PBEsol gives amorphous-phase Ru65Ta35 (melt-quenched) (remark: a learned potential made the glass) a typical distance from each Ta atom to its closest Ta neighbor of 2.96 Å, a representative nearest-Ru distance for Ta atoms of 2.53 Å and a typical distance from each Ru atom to its closest Ru neighbor of 2.59 Å.